First-principles data

formula	space group	case	functional	result
MnVSi$_{2}$	P2$_{1}$	(100) surface plane, film 4.6 angstroms in thickness	DFT (PBEsol)	mean distance to the closest neighbouring atom 2.222 angstrom; film thickness (nucleus to nucleus) 3.151 angstrom; closest atom–atom distance 2.094 angstrom
Ag$_{2}$CdSn	P2$_{1}$/m	-	DFT (PBE)	electronic DOS in a window of about ±0.2 eV centered on the Fermi energy 0.349 states/eV per atom